Simulation summary

With r2SCAN on r2SCAN+rVV10 geometries, we obtain for a freestanding (100)-oriented monoclinic ZrO2 (P21/c) thin film with a thickness of 6 cation layers (with 3 H2O taken up on each face per 28 Å² cell) (remark: not checked against measurements) a relative energy (references: bulk monoclinic P21/c and free H2O, 0 K) of -124.6 meV per cation.

With one-shot HSE06 on r2SCAN+rVV10 orbitals and geometries, we obtain for a freestanding (-101)-oriented monoclinic Hf0.5Zr0.5O2 (P21/c) thin film with a thickness of 8 cation layers (Hf and Zr in alternate planes, with 2 H2O taken up on each face per 35 Å² cell) (remark: not checked against measurements) a relative energy (references: bulk monoclinic P21/c and free H2O, 0 K) of 34.4 meV per cation.

Calculations on a freestanding (110)-oriented HfO2 thin film 8 cation layers thick, cut from the ferroelectric orthorhombic Pca2_1 phase (polar axis c, with 1 H2O taken up on each face per 36 Å² cell) with LDA on r2SCAN+rVV10 geometries (remark: not checked against measurements) yield a relative energy (references: bulk monoclinic P21/c and free H2O, 0 K) of 281.7 meV per cation and an energy of the parent bulk crystal relative to the bulk monoclinic (P21/c) phase of 48.6 meV per cation.